First-principles data

Compound	Functional	Result
Cu₂CdSnTe₄ (101) [I4̄2m]/HfO₂ (101) [P4₂/nmc]	r2SCAN+rVV10	work of separation 0.55 J/m²; shortest nearest-neighbour distance across the interface 2.02 Å; dipole potential step across the interface 0.40 eV
CuZn(110) on MgO(110) (rock salt structure)	r2SCAN+rVV10 with HSE06 band edges	Schottky barrier height for electrons 3.17 eV